Computed values

triclinic ordered Hf0.5Zr0.5O2 [P-1, No. 2], nitrogen substitutional on oxygen (NO), at the 2i position of the ordered alloy, a site surrounded by 1 Hf, 2 Zr and 1 O atoms at 2.20 Å on average by r2SCAN with HSE06 band edges (remark: a further charge may be stable; this method missed its lab check) → most positive thermodynamically stable charge state 5 e, lower limit of the stable charge states -1 e
wurtzite ZnO, silicon substitutional on oxygen (SiO) by r2SCAN with HSE06 band edges (remark: a further charge may be stable) → most positive thermodynamically stable charge state 4 e, lower limit of the stable charge states 0.00 e
orthorhombic GeAsSe [Pnna, No. 52], boron substitutional on selenium (BSe) by r2SCAN+rVV10 with HSE06 band edges → most positive thermodynamically stable charge state 1 e
cubic ordered In0.75Al0.25As [P-43m, No. 215], sodium substitutional on aluminum (NaAl), chemically ordered alloy by HSE06 (remark: a further charge may be stable) → most positive thermodynamically stable charge state 0.00 e, lower limit of the stable charge states -2 e
cubic AlAs, zinc in an interstitial position (Zn_i) by HSE06 (remark: a further charge may be stable; a lower state may be missing; this method missed its lab check) → most positive thermodynamically stable charge state 2 e, lower limit of the stable charge states 0.00 e
yttrium aluminum garnet (Y3Al5O12), indium substitutional on yttrium (InY) by r2SCAN with HSE06 band edges (remark: a further charge may be stable) → most positive thermodynamically stable charge state 1 e, lower limit of the stable charge states 0.00 e
tetragonal BaTiO3, molybdenum in an interstitial position (Mo_i) by r2SCAN with HSE06 band edges (remark: the perfect host is probably unstable at 0 K; a lower state may be missing; a further charge may be stable) → most positive thermodynamically stable charge state 6 e, lower limit of the stable charge states 0.00 e
CuAu-I Ga0.5Al0.5As, cadmium substitutional on gallium (CdGa), chemically ordered alloy by DD-RSH-CAM (remark: this method missed its lab check) → most positive thermodynamically stable charge state 0.00 e, lower limit of the stable charge states -1 e
orthorhombic ZrO2 [Pca21, No. 29], antimony substitutional on zirconium (SbZr) by r2SCAN with HSE06 band edges (remark: this method missed its lab check) → most positive thermodynamically stable charge state 1 e, lower limit of the stable charge states -1 e
B-Ta2O5, silver substitutional on tantalum (AgTa) by r2SCAN with HSE06 band edges (remark: a further charge may be stable; a lower state may be missing; the carriers may be the host's own; a charge may not be stable) → most positive thermodynamically stable charge state 4 e
zinc-blende CdS [F-43m], Hf on Cd's site by DD-RSH-CAM (remark: a further charge may be stable) → most positive thermodynamically stable charge state 2 e, lower limit of the stable charge states 0.00 e
rutile (TiO2), platinum in an interstitial position (Pt_i) by r2SCAN with HSE06 band edges (remark: a further charge may be stable; a lower state may be missing) → most positive thermodynamically stable charge state 4 e, lower limit of the stable charge states 2 e
zinc-blende InAs [F-43m, No. 216], carbon substitutional on arsenic (CAs) by DD-RSH-CAM (remark: this method missed its lab check) → most positive thermodynamically stable charge state 0.00 e, lower limit of the stable charge states -1 e
zinc-blende AlP [F-43m], interstitial Cr by DD-RSH-CAM (remark: a lower state may be missing; a further charge may be stable; this method missed its lab check) → most positive thermodynamically stable charge state 2 e, lower limit of the stable charge states 0.00 e
corundum-type Ga2O3, bromine substitutional on oxygen (BrO) by DD-RSH-CAM (remark: this method missed its lab check) → most positive thermodynamically stable charge state 1 e, lower limit of the stable charge states 0.00 e
C substitutional at the In site of freestanding single-layer InSe by dielectric-dependent range-separated hybrid r2SCAN → maximum stable defect charge q_max 1 e, lower limit of the stable charge-state range -1 e
α-SnO, tantalum substitutional on tin (TaSn) by DD-RSH-CAM (remark: a further charge may be stable; a charge may not be stable; this method missed its lab check) → most positive thermodynamically stable charge state 2 e
3C-SiC [F-43m], interstitial B by r2SCAN with HSE06 band edges (remark: a lower state may be missing) → most positive thermodynamically stable charge state 3 e, lower limit of the stable charge states 0.00 e
WO3 [P21/c], Ru on W's site by DD-RSH-CAM (remark: a charge may not be stable) → most positive thermodynamically stable charge state 2 e
monoclinic ordered In0.125Al0.875N [Cm, No. 8], argon in an interstitial position (Ar_i), chemically ordered alloy by DD-RSH-CAM (remark: the carriers may be the host's own; a lower state may be missing; this method missed its lab check) → most positive thermodynamically stable charge state 2 e, lower limit of the stable charge states 0.00 e
tetragonal Zn2SnO4 [P4122, No. 91], gadolinium substitutional on zinc (GdZn), Wyckoff 4c, CN = 4 (O), d_avg = 1.99 Å by DD-RSH-CAM (remark: a further charge may be stable; this method missed its lab check) → most positive thermodynamically stable charge state 1 e, lower limit of the stable charge states 0.00 e
2H-WS2 [P63/mmc], Be on W's site by DD-RSH-CAM → most positive thermodynamically stable charge state 0.00 e
zinc-blende CdTe, copper substitutional on cadmium (CuCd) by HSE06 (remark: a further charge may be stable; this method missed its lab check) → most positive thermodynamically stable charge state 0.00 e, lower limit of the stable charge states -1 e
cubic SrTiO3 [Pm-3m, No. 221], arsenic substitutional on oxygen (AsO) by DD-RSH-CAM (remark: a further charge may be stable; this method missed its lab check) → most positive thermodynamically stable charge state 5 e, lower limit of the stable charge states -1 e
GeSi3 [P-4m2], interstitial Na, an ordered alloy by r2SCAN with HSE06 band edges (remark: a lower state may be missing; this method missed its lab check) → most positive thermodynamically stable charge state 1 e, lower limit of the stable charge states 0.00 e
monoclinic ordered Ga0.125Al0.875N [Cm, No. 8], phosphorus substitutional on aluminum (PAl), ordered-alloy cell, site 4b, N coordination number 4, mean interatomic distance to these N atoms 1.89 Å by DD-RSH-CAM → most positive thermodynamically stable charge state 2 e, lower limit of the stable charge states -2 e
cubic GaSb, chromium in an interstitial position (Cr_i) by DD-RSH-CAM (remark: a lower state may be missing; a further charge may be stable; this method missed its lab check) → most positive thermodynamically stable charge state 1 e, lower limit of the stable charge states 0.00 e
wurtzite InN, molybdenum substitutional on indium (MoIn) by r2SCAN with HSE06 band edges (remark: a further charge may be stable; this method missed its lab check) → most positive thermodynamically stable charge state 3 e, lower limit of the stable charge states 0.00 e
rhombohedral ZnInGaO4 [R3m, No. 160], barium substitutional on indium (BaIn) by r2SCAN with HSE06 band edges (remark: a further charge may be stable; this method missed its lab check) → most positive thermodynamically stable charge state 0.00 e, lower limit of the stable charge states -1 e
B4C [Cm], interstitial F by r2SCAN with HSE06 band edges (remark: a lower state may be missing) → most positive thermodynamically stable charge state 1 e, lower limit of the stable charge states -1 e
alpha-Si3N4, vanadium substitutional on silicon, Wyckoff 6c, CN = 4 (N), d_avg = 1.74 Å by r2SCAN with HSE06 band edges (remark: this method missed its lab check) → most positive thermodynamically stable charge state 1 e
wurtzite CdSe [P63mc, No. 186], nitrogen in an interstitial position (N_i) by HSE06 (remark: a lower state may be missing; this method missed its lab check) → most positive thermodynamically stable charge state 1 e